DFT results

cubic ordered PtGe0.5Si0.5 (Fm-3m, No. 225); DFT-LDA; volume: 14.5 Å³/atom